Calculated properties

Within DFT (r2SCAN), WCoPt2 (No. 139) (spins alternating (110) planes) (remark: doubtful: it includes the strain energy of another functional's geometry) is found to have an energy relative to the ferromagnetic start of -20.20 meV per Co atom.